First-principles data

CSi₂Sn (Ama2, No. 40) by PET-OMAD-S (machine-learned potential) -> Voigt–Reuss–Hill shear modulus 29.82 GPa, E_Hill 81.04 GPa, highest Γ-point phonon frequency of the simulation cell 679.3 cm⁻¹, polycrystalline Poisson's ratio ν (Hill average) 0.359, polycrystalline longitudinal sound velocity 5.490 km s⁻¹, aggregate shear-wave velocity VS 2.575 km s⁻¹